Simulation summary

[transition-state theory on ωB97M-V//r2SCAN+rVV10] amorphous SiO₂ surface with an OH density of 4.1 nm⁻², reaction O-H* + Zr(NMe2)4 → O-Zr(NMe2)3* + HNMe2 (Zr(NMe2)4 = tetrakis(dimethylamido)zirconium) at a full inhibitor layer of (dimethylamino)trimethylsilane (bound by SiMe3(NMe2) + H* → SiC3H9* + C2H7N; 2.8 per nm²), 1.45 nm² cell, gas at 10 Pa (remark: not checked against measurements; one patch of a glass that a learned potential made; the slab has a lower form; with estimated vibrations): log10(net TOF / s⁻¹) at 150 °C, without competing reactions = -14.4, log10(net TOF / s⁻¹) at 250 °C, without competing reactions = -12.9, log10(net TOF / s⁻¹) at 350 °C, without competing reactions = -11.8